DFT results

At the transition-state theory on optB88-vdW//r2SCAN+rVV10 level, HfCl4 adsorbed on a full inhibitor layer of butyltrihydroxysilane (bound by Si(nBu)(OH)3 + OH* → SiC4H11O3* + H2O; 4.2 per nm²) on amorphous HfO2 with 6.7 OH per nm² (1.19 nm² cell) (remark: not checked against measurements; one patch of a glass that a learned potential made; the reference layer relaxed to a lower form; with estimated vibrations) shows a Arrhenius activation energy of molecular desorption (250 °C) of 0.58 eV, a log10 of the rate constant of molecular desorption in s⁻¹ (150 °C) of 9.5, a log10 of the rate constant of molecular desorption in s⁻¹ (250 °C) of 10.8 and a log10 of the rate constant of molecular desorption in s⁻¹ (350 °C) of 11.7.
According to transition-state theory on r2SCAN+rVV10, the reaction [C5H7O2]* + RuCpEt(CO)2 → Et* + [C5H7O2]Ru(C5H5)(CO)2* (RuCpEt(CO)2 = dicarbonyl(cyclopentadienyl)(ethyl)ruthenium) at a full inhibitor layer of acetylacetone (enol) (bound by Hacac → C5H7O2* + ½ H2; 3.4 per nm²) on pristine TiN(100) (1.78 nm² surface unit cell, gas-phase pressure of 10 Pa) (remark: not checked against measurements; from a constrained structure, not a true saddle; its electronic state is in doubt; the final products' energy is unknown; with estimated vibrations) has a log10 of the net rate per site in s⁻¹, ignoring competing reactions (150 °C) of -51.5, a log10 of the net rate per site in s⁻¹, ignoring competing reactions (250 °C) of -42.1 and a log10 of the net rate per site in s⁻¹, ignoring competing reactions (350 °C) of -35.6.
At the transition-state theory on HSE06-D3(BJ)//r2SCAN+rVV10 level, H2 adsorbed on amorphous SiO2 with 4.1 OH per nm², carrying the product of O-H* + Ru(acac)2(CO)2 → O-Ru(acac)(CO)2* + Hacac (1.45 nm² surface unit cell, gas-phase pressure of 10 Pa) (remark: not checked against measurements; one patch of a glass that a learned potential made; the precursor's own reaction is doubtful; the slab has a lower form) shows a log10 of the equilibrium fractional coverage by the intact molecule, ignoring reactions (250 °C) of -4.8.
According to transition-state theory on r2SCAN+rVV10, the reaction Cu(dmap)2 → Cu(dmap)* + dmap* (Cu(dmap)2 = bis(1-dimethylamino-2-propoxo)copper) on Cu (111), bare (1.48 nm² surface unit cell, gas-phase pressure of 10 Pa) (remark: this method missed its lab check on sticking probabilities; a higher saddle may lie on the way; a lower, reacted state exists; the product can fall back, so it assumes a further step that takes 1 s) has a log10 of the net rate per site in s⁻¹, ignoring competing reactions (150 °C) of 4.1, a log10 of the net rate per site in s⁻¹, ignoring competing reactions (250 °C) of 3.6, a log10 of the net rate per site in s⁻¹, ignoring competing reactions (350 °C) of 3.0 and a log10 of the net rate per site in s⁻¹, ignoring competing reactions (450 °C) of 2.5.
At the rev-vdW-DF2//r2SCAN+rVV10 level, the reaction Ru(EtCp)2 → C14H17Ru* + H* (by C-H scission; Ru(EtCp)2 = bis(ethylcyclopentadienyl)ruthenium) at a full inhibitor layer of benzoic acid (bound by PhCOOH → C7H5O2* + ½ H2; 1.9 per nm²) on Ru (0001), bare (cell footprint 1.57 nm²) (remark: not checked against measurements; the inhibitors move aside, over an unknown barrier) shows a transition-state energy (relative to the separated reactants) of 0.94 eV, an activation barrier (from the adsorbed state) of 1.78 eV, a shift of the transition-state energy by the inhibitor (inhibited less uninhibited surface, each at its best site) of 2.78 eV and a reaction energy (from the separated reactants to the adsorbed products) of 0.74 eV.
According to rev-vdW-DF2//r2SCAN+rVV10, MoCl5 adsorbed on a full inhibitor layer of (dimethylamino)dimethyl(3,3,3-trifluoropropyl)silane (bound by SiMe2(C2H4CF3)(NMe2) → SiC6H13NF3* + CH3*; 1.3 per nm²), less one molecule per cell, on W (110), bare (cell footprint 1.48 nm²) (remark: not checked against measurements) has a molecular adsorption energy (negative if bound) of -5.88 eV.
According to transition-state theory on optB88-vdW//r2SCAN+rVV10, the reaction RuO3(OH)* + H2 → RuHO2(OH)2* on disordered RuO2 layer on Ru(0001), with 3.8 OH per nm² (a model of ruthenium's native oxide), carrying the product of O-H* + RuO4 → O-RuO3(OH)* (1.57 nm² cell, gas at 10 Pa) (remark: not checked against measurements; its electronic state is in doubt; one patch of a glass that a learned potential made; the product can fall back, so it assumes a further step that takes 1 s; the reference surface relaxed to a lower form; the surface rearranged as it relaxed; with estimated vibrations) has a log10 of the net rate per site in s⁻¹, ignoring competing reactions (150 °C) of -10.0, a log10 of the net rate per site in s⁻¹, ignoring competing reactions (250 °C) of -9.3, a log10 of the net rate per site in s⁻¹, ignoring competing reactions (350 °C) of -9.4 and a log10 of the net rate per site in s⁻¹, ignoring competing reactions (450 °C) of -9.5.